First-principles data

We ran DFT-r2SCAN on diamond (Fd-3m) with N on 3.12% of the C sites (5.5×10²¹ cm⁻³) (periodic array of neutral dopants, at the undoped r2SCAN lattice, site symmetry 3m, no spin-orbit coupling) (remark: not checked against measurements) and found that its theoretical mean energy of the majority-spin N p level in the gap relative to the VBM is 2.35 eV, its theoretical bottom of the N p in-gap level in the majority-spin channel, referenced to the valence band maximum is 2.03 eV, its theoretical majority-spin N p gap-level top, E − E_VBM is 2.68 eV, its in-gap N p-level filling (majority spin) is 100 % and its N character of the majority-spin N p level in the band gap is 28 %.